First-principles data

formula & theory & remark & energy change for site exchange with a surface atom [eV] \\
\hline
isolated Mo adatom on W(100) & r²SCAN+rVV10 & the slab's magnetism may be an artefact & 0.317 \\
a single Ta adatom on Cu(100) & r²SCAN+rVV10 & functionals disagree on its spin & -1.466 \\
lone Mo adatom on an Zn-doped Mo(110) surface (1/4 of top-layer sites substituted) & r²SCAN+rVV10 & the added element's arrangement is assumed & -1.244 \\
single ruthenium adatom on Ta(110) whose surface layer is a quarter Zn & r²SCAN+rVV10 & the added element's arrangement is assumed & -1.281 \\